{"compound": "SiSn", "space_group": "Pm-3m, #221", "method": "MACE-MPA-0 (machine-learned potential)", "average volume per atom [Å³/atom]": 21.4}
{"compound": "LaHg2", "space_group": "P6/mmm", "system": "-3% biaxial strain in the (0001) plane", "method": "PBEsol", "electronic DOS in a window of about ±0.2 eV centered on the Fermi energy [states/eV per atom]": 0.797, "mean carrier speed at the Fermi energy [10⁵ m/s]": 4.819, "average in-plane stress (tensile positive) [GPa]": -4.208}
{"compound": "NiLiRb2F6", "space_group": "Fm-3m, #225", "method": "PBE+U", "largest atomic spin magnetic moment [μB]": 2.320}
{"compound": "Cu3Ni2", "space_group": "C2/m, #12", "method": "LAK", "remark": "doubtful", "electronic DOS in a window of about ±0.2 eV centered on the Fermi energy [states/eV per atom]": 0.667}
{"compound": "ZrPb2GeO6", "space_group": "Pmm2, #25", "method": "PBE+D3(BJ)", "average volume per atom [Å³/atom]": 13.8}
{"compound": "delta-SnAu", "space_group": "P63/mmc, #194", "method": "WC", "electronic DOS g(EF) [states/eV per atom]": 0.332, "mean carrier speed at the Fermi energy [10⁵ m/s]": 11.69}
{"compound": "In2O3", "space_group": "Fdd2, #43", "method": "PBEsol", "direction-averaged hole mass mh (harmonic mean) [mₑ]": 1.032}
{"compound": "IrWO4", "space_group": "P-6m2, #187", "method": "PBE+U", "electronic DOS in a window of about ±0.2 eV centered on the Fermi energy [states/eV per atom]": 0.957}
{"compound": "Cu2AgSn2", "space_group": "P3m1", "method": "PBE", "electronic DOS in a window of about ±0.2 eV centered on the Fermi energy [states/eV per atom]": 0.337}
{"compound": "CuAgAs2S2", "space_group": "Pmn21, #31", "system": "-1.5% uniaxial strain along [100]", "method": "PBEsol", "electronic DOS in a window of about ±0.4 eV centered on the Fermi energy [states/eV per atom]": 0.085, "energy relative to the unstrained structure [meV/atom]": 0.847, "axial stress under uniaxial loading (tensile positive) [GPa]": -0.856}
{"compound": "Hg2CdZnS2Te2", "space_group": "P3m1, #156", "system": "+2% biaxial strain in the (0001) plane", "method": "LDA", "cell parameter a [Å]": 4.334, "c [Å]": 27.50, "volumetric mass density [g cm⁻³]": 6.669, "mean NN distance [Å]": 2.521, "minimum first-shell distance around S [Å]": 2.302, "first-shell S bond distance (max.) [Å]": 2.610}
{"compound": "TaSi3Ge4", "space_group": "P-43m, #215", "method": "PET-OMat-S (machine-learned potential)", "remark": "without LO-TO splitting", "top zone-centre optical mode [1/cm]": 354}
{"compound": "HgPbTe2", "space_group": "R-3m, #166", "method": "PET-OMAD-S (machine-learned potential)", "frequency of the lowest Γ-point optical mode (negative values denote imaginary frequencies) [1/cm]": 48.27}
{"compound": "Pt2GeSi", "space_group": "Pmc21, #26", "system": "+2.4% uniaxial strain along [001]", "method": "PBE", "electronic DOS in a window of about ±0.2 eV centered on the Fermi energy [states/eV per atom]": 0.236}
{"compound": "GaInO3", "space_group": "R32, #155", "system": "-0.75% biaxial strain in the (0001) plane", "method": "PBE", "energy relative to the unstrained structure [meV/atom]": 1.590, "average in-plane stress (tensile positive) [GPa]": -2.679}
{"compound": "TiZrO4", "space_group": "I-4m2, #119", "system": "+2.4% uniaxial strain along [110]", "method": "PET-OMAD-S (machine-learned potential)", "energy relative to the unstrained structure [meV/atom]": 2.944, "axial stress under uniaxial loading (tensile positive) [GPa]": 3.127}
{"compound": "SnGeSi2O8", "space_group": "Pm, #6", "system": "-0.75% biaxial strain in the (100) plane", "method": "r2SCAN", "cell parameter a [Å]": 4.388, "lattice constant b [Å]": 2.842, "c [Å]": 8.798, "volumetric mass density [g cm⁻³]": 5.683, "mean NN distance [Å]": 1.827, "minimum first-shell distance around Sn [Å]": 1.981}
{"compound": "CuRh", "space_group": "P-6m2, #187", "system": "+2% biaxial strain in the (0001) plane, other dimensions held", "method": "revPBE", "magnetic moment [μB per atom]": 0.18}
{"compound": "GeAlAsSe", "space_group": "P4/mmm, #123", "method": "PET-OMat-S (machine-learned potential)", "average volume per atom [Å³/atom]": 20.4}
{"compound": "Sn2GeSiO8", "space_group": "Pm, #6", "system": "+1% biaxial strain in the (001) plane", "method": "MACE-MPA-0 (machine-learned potential)", "average volume per atom [Å³/atom]": 10.8}
{"compound": "In4AsPSb2", "space_group": "Pm, #6", "method": "PBE+D3", "ΔEf [eV atom⁻¹]": -0.17}
{"compound": "B2 CdCa", "space_group": "Pm-3m, #221", "method": "PW91", "remark": "without LO-TO splitting", "top zone-centre optical mode [1/cm]": 164}
{"compound": "AlGa3N4", "space_group": "Cm, #8", "method": "r2SCAN", "Ga-site bond length averaged over the 4 nearest neighbours [Å]": 1.948}
{"compound": "Hf3Si3As8", "space_group": "Imm2, #44", "method": "PET-MAD-S 1.6 (machine-learned potential)", "frequency of the lowest Γ-point optical mode (negative values denote imaginary frequencies) [1/cm]": 31.02}